Calculated properties

Compound  Symmetry  Case  Method  Computed electronic band gap [eV]
Ba3Ge2Se8Sr  Pm, #6  -  r2SCANh  2.51
CdHgS3SeZn2  Pm, #6  +2.4% biaxial (001) strain at constant perpendicular cell length  RS-DDH  1.50
CsNaS  P63/mmc, #194  -  DSH  4.23
Ge3O4Sn  R3, #146  -  GLLB-SC  2.99